{"compound": "Cu₅Ru", "space_group": "No. 12", "system": "neutral Cu-site vacancy (next to 12 Cu), 30-atom cell", "method": "HSE", "DOS within ~0.4 eV of EF [states/eV per atom]": 0.311}
{"compound": "MgAu4Zn2Al", "space_group": "R-3m", "method": "r²SCAN", "DOS within ~0.4 eV of EF [states/eV per atom]": 0.246}
{"compound": "Cr₂NbW", "space_group": "No. 123", "system": "substitutional Mo impurity at the W site, 1 in 8", "method": "HSE03", "DOS within ~0.4 eV of EF [states/eV per atom]": 0.559}
{"compound": "HfZrBi", "space_group": "I4mm", "system": "neutral Zr vacancy, 27-atom cell", "method": "HISS", "DOS within ~0.4 eV of EF [states/eV per atom]": 0.450}
{"compound": "GeMoSi₃W", "space_group": "No. 123", "system": "neutral Si-site vacancy (next to 1 Ge, 4 Mo, 4 Si and 1 W), 48-atom cell", "method": "GGA-PBEsol", "DOS within ~0.4 eV of EF [states/eV per atom]": 0.263}
{"compound": "Ti2Si3Nb2C7", "space_group": "Cm", "method": "r2SCAN+SOC", "DOS within ~0.4 eV of EF [states/eV per atom]": 0.274}
{"compound": "C₂Cu₃GaLa₂Os₄", "space_group": "No. 107", "method": "HSEsol+SOC", "DOS within ~0.4 eV of EF [states/eV per atom]": 0.382}
{"compound": "TiSe₂ (titanium diselenide)", "space_group": "No. 165", "method": "r2SCAN+D3(BJ)", "remark": "doubtful: the result may owe much to the strain of another method's geometry", "DOS within ~0.4 eV of EF [states/eV per atom]": 0.281}
{"compound": "PtTe", "space_group": "No. 166", "method": "r2SCAN+rVV10+SOC", "DOS within ~0.4 eV of EF [states/eV per atom]": 0.429}
{"compound": "CuRu₃Ta₂Ti₂", "space_group": "No. 160", "method": "EV93", "DOS within ~0.4 eV of EF [states/eV per atom]": 0.707}
{"compound": "CoNi₄Pt₃", "space_group": "No. 123", "system": "substitutional Mn impurity at the Pt site (site 2 of 2), 8.33% Mn", "method": "r2SCAN+rVV10", "DOS within ~0.4 eV of EF [states/eV per atom]": 0.916, "spin polarization around the Fermi energy [%]": -60.51, "largest single-site spin moment (m_max) [μB]": 3.983}
{"compound": "Al₈CuMoTa", "space_group": "No. 8", "method": "GGA-PBEsol", "remark": "doubtful: the average over energy may be far from the value at the Fermi level itself, and can even change the other way", "DOS within ~0.4 eV of EF [states/eV per atom]": 0.255}
{"compound": "Sc4CuC2Sb", "space_group": "P-6m2", "method": "HSE12s", "DOS within ~0.4 eV of EF [states/eV per atom]": 0.447}
{"compound": "Si₁₅Sn", "space_group": "No. 156", "system": "neutral Si-site vacancy (site 9 of 15), 64-atom cell", "method": "r²SCAN", "DOS within ~0.4 eV of EF [states/eV per atom]": 0.088}
{"compound": "GeIn₃Sr₂Zn₄", "space_group": "No. 21", "system": "substitutional Au impurity at the Zn site (site 2 of 3), 1 in 12", "method": "HSE", "DOS within ~0.4 eV of EF [states/eV per atom]": 0.325}
{"compound": "Ga₆N₅Sb", "space_group": "No. 6", "system": "neutral Ga-site vacancy (site 4 of 6), 24-atom cell", "method": "r2SCAN+SOC", "DOS within ~0.4 eV of EF [states/eV per atom]": 0.290}
{"compound": "CrIr₆Ti", "space_group": "No. 123", "method": "BEEF-vdW", "DOS within ~0.4 eV of EF [states/eV per atom]": 0.744, "spin polarization around the Fermi energy [%]": 26.43, "largest single-site spin moment (m_max) [μB]": 1.134}
{"compound": "URuSb", "space_group": "P-62m", "system": "Pt substituting for Ru (next to 3 Sb and 6 U), 1 in 9", "method": "MS1", "remark": "doubtful: the run may have ended in a false, metastable or unconverged electronic or spin state", "DOS within ~0.4 eV of EF [states/eV per atom]": 1.746, "spin polarization around the Fermi energy [%]": 76.79, "total spin moment ms of the cell [μB]": 20.6, "largest single-site spin moment (m_max) [μB]": 2.179}
{"compound": "CuIrMo₆", "space_group": "No. 200", "system": "neutral Ir-site vacancy, 32-atom cell", "method": "GGA-PBEsol", "DOS within ~0.4 eV of EF [states/eV per atom]": 0.916}
{"compound": "Ag₃AuIn", "space_group": "No. 160", "system": "substitutional Mg impurity at the In site, 1 in 7", "method": "r2SCAN+rVV10", "DOS within ~0.4 eV of EF [states/eV per atom]": 0.295}
{"compound": "VF₃ (vanadium(III) fluoride)", "space_group": "No. 221", "system": "neutral Cu at an interstitial site, 32-atom cell", "method": "r2SCAN-L", "DOS within ~0.4 eV of EF [states/eV per atom]": 0.602, "spin polarization around the Fermi energy [%]": 99.05, "total spin moment ms of the cell [μB]": 17, "largest single-site spin moment (m_max) [μB]": 1.975}
{"compound": "HfS₂Te₂V", "space_group": "No. 10", "system": "substitutional As impurity at the Te site, 1 in 8", "method": "r²SCAN", "DOS within ~0.4 eV of EF [states/eV per atom]": 0.461, "spin polarization around the Fermi energy [%]": 54.90, "total spin moment ms of the cell [μB]": 4.82, "largest single-site spin moment (m_max) [μB]": 1.488}
{"compound": "Ge₄LaRh₆", "space_group": "No. 187", "system": "substitutional Si impurity at the Ge site (9-fold site), 8.33% Si", "method": "GGA-PBEsol", "DOS within ~0.4 eV of EF [states/eV per atom]": 0.411}
{"compound": "As₃PS₃Y₈", "space_group": "No. 166", "system": "neutral H at an interstitial site, 30-atom cell", "method": "r2SCAN+SOC", "DOS within ~0.4 eV of EF [states/eV per atom]": 0.341}